Simulation summary

Compound & Case & Method & Remark & Result \\
\hline
amorphous InGaZnO$_{4}$ (a-InGaZnO$_{4}$) & Zn atom (bonded to 4 O; 3.69 Å from the defect) at an O vacancy (charge +2; the missing O was bonded to 1 In, 1 Ga and 1 Zn; nearest metals In at 2.1 Å, Zn at 2.2 Å, Ga at 2.4 Å, Zn at 2.9 Å and Zn at 3.0 Å) & r2SCAN meta-GGA & such values missed their lab check; a learned potential made the glass; the sign means little, as η is near 1 & quadrupole coupling C_Q of ⁶⁷Zn 10.6 MHz; field-gradient asymmetry η 0.93 \\
amorphous multicomponent oxide with In, Ga and Zn cations in a mole ratio of 1:3:6 & Zn atom (bonded to 4 O; 3.11 Å from the defect) at interstitial H (charge -1; as H on metal; nearest metals Zn at 1.6 Å, Zn at 1.6 Å, In at 2.7 Å, Zn at 3.1 Å and Zn at 3.2 Å) & r2SCAN meta-GGA & such values missed their lab check; a learned potential made the glass; usually not the lowest form at this charge; includes a lasting rearrangement of the glass & quadrupole coupling C_Q of ⁶⁷Zn 12.1 MHz; field-gradient asymmetry η 0.69 \\
amorphous multicomponent oxide with In, Ga and Zn cations in a mole ratio of 2:1:1 & Zn atom (bonded to 4 O; 3.45 Å from the defect) at interstitial H (charge -1; as H on metal; nearest metals In at 1.8 Å, Ga at 2.4 Å, In at 2.6 Å, In at 3.2 Å and Zn at 3.4 Å) & r2SCAN meta-GGA & such values missed their lab check; a learned potential made the glass; usually not the lowest form at this charge; includes a lasting rearrangement of the glass & quadrupole coupling C_Q of ⁶⁷Zn -27.4 MHz; field-gradient asymmetry η 0.48 \\
amorphous multicomponent oxide with In, Ga and Zn cations in a mole ratio of 4:2:3 & Zn atom (bonded to 4 O at 1.90 to 2.04 Å), defect-free, melt-quenched sample 5 & r2SCAN with semicore states & such values missed their lab check; a learned potential made the glass & quadrupole coupling C_Q of ⁶⁷Zn 23.6 MHz \\
amorphous In-Zn-O with In:Zn = 1:5 & Zn atom (bonded to 4 O; 3.73 Å from the defect) at an O vacancy (charge +2; the missing O was bonded to 4 Zn; nearest metals Zn at 2.1 Å, Zn at 2.5 Å, Zn at 2.6 Å, Zn at 2.7 Å and Zn at 3.7 Å) & r2SCAN meta-GGA & such values missed their lab check; a learned potential made the glass; includes a lasting rearrangement of the glass & quadrupole coupling C_Q of ⁶⁷Zn 22.0 MHz; field-gradient asymmetry η 0.54 \\
amorphous multicomponent oxide with In, Ga and Zn cations in a mole ratio of 2:1:2 & Zn atom (bonded to 4 O and 1 H; to 4 O without the defect; 1.94 Å from the defect) at interstitial H (charge -1; as H on metal; nearest metals Zn at 1.5 Å, Zn at 1.9 Å, Zn at 2.3 Å, In at 2.7 Å and Zn at 3.3 Å) & HSE06 on r2SCAN geometries & such values missed their lab check; a learned potential made the glass; usually not the lowest form at this charge; includes a lasting rearrangement of the glass & quadrupole coupling C_Q of ⁶⁷Zn -19.0 MHz \\
amorphous Ga-Zn-O with Ga:Zn = 1:2 & Zn atom (bonded to 4 O; 2.49 Å from the defect) at interstitial H (charge +1; as a hydroxyl; nearest metals Zn at 2.3 Å, Zn at 2.4 Å, Ga at 2.5 Å, Zn at 2.5 Å and Zn at 2.6 Å) & r2SCAN meta-GGA & such values missed their lab check; a learned potential made the glass & quadrupole coupling C_Q of ⁶⁷Zn 21.0 MHz; field-gradient asymmetry η 0.46 \\
amorphous multicomponent oxide with In, Ga and Zn cations in a mole ratio of 5:1:6 & Zn atom (bonded to 4 O; 3.92 Å from the defect) at an O vacancy holding one H (charge -1; as H on metal; the missing O was bonded to 1 In, 1 Ga and 1 Zn; nearest metals In at 1.7 Å, In at 2.0 Å, In at 2.3 Å, Zn at 2.3 Å and Zn at 3.7 Å) & r2SCAN meta-GGA & such values missed their lab check; a learned potential made the glass; the structure isn't a minimum in HSE06; metals trap two of the electrons, and in HSE06 such forms are almost never as stable as charge +1 & quadrupole coupling C_Q of ⁶⁷Zn -18.4 MHz; field-gradient asymmetry η 0.43 \\
amorphous In-Ga-Zn oxide (In:Ga:Zn = 1:1:4) & Zn atom (bonded to 4 O at 1.93 to 2.14 Å), defect-free, quenched sample 1 & r2SCAN meta-GGA & such values missed their lab check; a learned potential made the glass & quadrupole coupling C_Q of ⁶⁷Zn 33.2 MHz; field-gradient asymmetry η 0.69 \\
amorphous In-Zn-O with In:Zn = 1:3 & Zn atom (bonded to 4 O; 3.59 Å from the defect) at an O vacancy holding one H (charge -1; as H on metal; the missing O was bonded to 1 In and 3 Zn; nearest metals Zn at 1.5 Å, Zn at 1.8 Å, In at 2.0 Å, Zn at 2.5 Å and Zn at 3.1 Å) & LAK on r2SCAN geometries & such values missed their lab check; a learned potential made the glass; it may ionize in a larger cell; metals trap two of the electrons, and in HSE06 such forms are almost never as stable as charge +1 & quadrupole coupling C_Q of ⁶⁷Zn 24.8 MHz \\